Calculated properties

With DFT-r2SCAN, we obtain for a Ga atom (bonded to 4 O at 1.83 to 1.88 Å) in amorphous oxide of Ga and Zn in the atomic ratio 2:1 (quenched, defect-free, sample ID 5) (remark: such values missed their lab check; a learned potential made the glass) a quadrupole interaction constant C_Q of the ⁷¹Ga nucleus of 9.8 MHz and an asymmetry parameter η of the electric field gradient tensor of 0.76.
Calculations on NH3 adsorbed on Ru(10-15) precovered with 1.2 chd per nm² (1.69 nm² cell, chd: 1,3-cyclohexadiene) with r2SCAN+rVV10//rev-vdW-DF2 (remark: the same calculation in rev-vdW-DF2 missed its lab check on clean surfaces; the clean surface's cell may differ in width) yield an E_ads − E_ads(clean surface), positive if weaker of 0.30 eV.